First-principles data

SG4 gives MoCu2 (I4/mmm) a θ<sub>D</sub> from the mean sound velocity of 388.2 K. PET-OMat-S (machine-learned potential) predicts that Al<sub>6</sub>Ir<sub>3</sub>Co<sub>3</sub>Ta<sub>4</sub> (Fmm2) (Fmm2 order with 50% unlike pairs) has an energy relative to the Fmm2 ordering with 75% unlike pairs of -1.353 meV per atom. DFT-PBEsol predicts that Ir8Ag (I4/mmm) has a mean density of states in a window of roughly ±0.2 eV centred on E<sub>F</sub> of 1.140 states/eV per atom. DFT-HSE06 predicts that USi<sub>3</sub> (Pm-3m) (+0.5% biaxial strain in the (001) plane) has a mean density of states in a window of roughly ±0.2 eV centred on E<sub>F</sub> of 0.537 states/eV per atom, an average v<sub>F</sub> of 5.024 10⁵ m/s, an E<sub>strain</sub> of 0.157 meV per atom and a mean biaxial stress (tension positive) of 0.794 GPa. PET-OMat-S+D3(BJ) (machine-learned potential) predicts that Cd2SnGeP4 (Aem2) has an atomic volume of 24 Å3/atom. DFT-PBEsol gives rock-salt TaC (Fm-3m) a mean density of states in a window of roughly ±0.2 eV centred on E<sub>F</sub> of 0.304 states/eV per atom and an average v<sub>F</sub> of 9.814 10⁵ m/s. rMS-RPBEl gives Pb<sub>3</sub>Ge<sub>5</sub>Se<sub>2</sub>Te<sub>6</sub> (Cm) (+1% uniaxial strain along [100]) a theoretical smallest valence-to-conduction band gap at the same k-point of 0.510 eV. DFT-PBEsol gives BaAg2CuF8 (I-4) an atomic volume of 14 Å3/atom. LAK predicts that Al<sub>2</sub>Mo<sub>3</sub> (P4/mbm) (at 10 GPa) has a mean density of states in a window of roughly ±0.2 eV centred on E<sub>F</sub> of 0.665 states/eV per atom. DFT (LDA) predicts that Al<sub>6</sub>Cu<sub>2</sub>MoNb<sub>3</sub> (P3m1) (+4.5% shear strain between [11-20] and [0001]) has a mean density of states in a window of roughly ±0.4 eV centred on E<sub>F</sub> of 0.359 states/eV per atom. DFT (LDA) gives Cs<sub>2</sub>H<sub>2</sub>Te (C2/c) (-1% biaxial strain in the (010) plane) an effective mass of electrons of 0.56 m0. PET-OMat-S (machine-learned potential) predicts that Sn<sub>2</sub>AuPd<sub>9</sub> (P4/mmm) has a stiffness matrix element C44 of 60.51 GPa, a ν<sub>VRH</sub> of 0.375, a v<sub>L</sub> (polycrystal) of 4.123 km/s, a polycrystalline transverse sound velocity of 1.845 km/s and a θ<sub>D</sub> from the mean sound velocity of 244.5 K. optB88-vdW predicts that Mo<sub>3</sub>MnV<sub>4</sub> (P4/mmm) (P4/mmm order with 50% unlike pairs) has a mean density of states in a window of roughly ±0.4 eV centred on E<sub>F</sub> of 0.713 states/eV per atom. DFT-PBEsol gives In<sub>3</sub>BAs<sub>2</sub>Sb<sub>2</sub> (P3m1) a formation energy from the elements of 0.3 eV atom⁻¹. DFT-PBEsol predicts that TiSi<sub>2</sub>O<sub>6</sub> (C2) has a directionally averaged hole effective mass (harmonic mean) of 2.732 m0. r2SCAN+D3(BJ)-ATM predicts that GaZnAgSe<sub>3</sub> (Cm) (+0.5% uniaxial strain along [010]) has an atomic volume of 24 Å3/atom. r2SCAN+SOC predicts that PbTh (R-3m) has a formation energy from the elements of -0.3 eV atom⁻¹. DFT-PBEsol predicts that Hg3Mg5S7Se (P3m1) has a theoretical band gap of 0.6 eV. DFT-PBEsol predicts that AgCo<sub>2</sub>Nb (P4/mmm) (P4/mmm order with 67% unlike pairs) has a reflectance at 589 nm of 69.29 %, a n at 589 nm of 4.554, an Im(ñ) at 589 nm of 5.336, a n at 193 nm of 1.372 and an Im(ñ) at 193 nm of 2.021. HSE12 predicts that Hf<sub>3</sub>Si<sub>5</sub>Ge (C2) has a theoretical band gap of 0.0 eV. PET-MAD-S 1.6 (machine-learned potential) predicts that Sr2Zn3Cd5 (P-4m2) has a G<sub>VRH</sub> of 17.37 GPa, a Young's modulus E in the Hill approximation of 46.24 GPa, a stiffness matrix element C11 of 72.17 GPa, a stiffness matrix element C12 of 21.28 GPa, a stiffness matrix element C13 of 41.10 GPa and a stiffness matrix element C33 of 60.75 GPa. DFT-PBEsol gives Cu<sub>3</sub>W (I4/mmm) a formation energy from the elements of 0.4 eV atom⁻¹. DFT-r2SCAN gives SnPbK2GeSe4 (Cm, monoclinic) a formation energy from the elements of -0.8 eV atom⁻¹. DFT (LDA) gives NiPdF<sub>6</sub> (R-3) (spins 90° spiral) a maximum local spin moment of 1.459 μB and an energy relative to the FM-initialized state of 14.54 meV per Ni atom. SG4 predicts that Yb<sub>4</sub>SiSe<sub>3</sub> (P2/c) (remark: doubtful: it includes the strain energy of another functional's geometry) has a relative energy vs. I4/mmm ordering of -10.86 meV per atom. MACE-MPA-0 (machine-learned potential) gives Cd<sub>2</sub>GeSe<sub>4</sub> (Aem2) a G<sub>VRH</sub> of 11.55 GPa, a Young's modulus E in the Hill approximation of 29.98 GPa, a largest normal-mode wavenumber at the simulation cell's Brillouin-zone center of 248.9 cm-1, a relative energy vs. I-42m ordering of 61.29 meV per atom, a ν<sub>VRH</sub> of 0.298 and a v<sub>L</sub> (polycrystal) of 2.811 km/s. DFT-HSE06 gives Al<sub>3</sub>Ag<sub>3</sub>Co<sub>2</sub> (P4/mmm) (remark: doubtful) a formation energy from the elements of -0.1 eV atom⁻¹. HISS gives ordered Ta<sub>0.8</sub>Nb<sub>0.2</sub>C (I4/m) a mean density of states in a window of roughly ±0.2 eV centred on E<sub>F</sub> of 0.255 states/eV per atom. r2SCAN-L predicts that Pd<sub>12</sub>V<sub>2</sub>AlTi (I4/mmm) (remark: doubtful: it includes the strain energy of another functional's geometry) has a formation energy from the elements of -0.4 eV atom⁻¹. DFT-HSE06 gives SnCdAg<sub>2</sub>STe<sub>3</sub> (Cm) (Cm order with 50% unlike pairs) an atomic volume of 32 Å3/atom. DFT-HSE06 gives CuMn<sub>4</sub>Hf<sub>5</sub> (P4/mmm) (remark: doubtful: the run may have ended in a false, metastable or unconverged electronic or spin state) a formation energy from the elements of 0.2 eV atom⁻¹. DFT-r2SCAN predicts that TiZr<sub>3</sub>HfO<sub>10</sub> (R3m) has an atomic volume of 11 Å3/atom.